Calculated properties

## epsilon-gallium selenide
r2SCAN results
electron effective mass: 0.15 m_e
experiment: GaSe (phase not stated): electron mass 0.3 m_e (along c, direct-gap conduction band minimum)

## copper(II) tantalate (CuTa2O6) in P1
r2SCAN results
remark: the magnetic order is undecided
largest atomic moment: 0.66 μB
magnetisation: 0.11 T
lead of parallel spins over the best other order: -3 meV per magnetic atom

## Ga3Al5Ge6SiAs9(110) surface in Cm
r2SCAN results
surface energy: 0.8 J/m2

## AlTiTe3Cl in Pm
r2SCAN+D4 results
density: 4.45 g/cm³
energy above competing phases: 35 meV/atom
states at Fermi level: 0.23 per eV per atom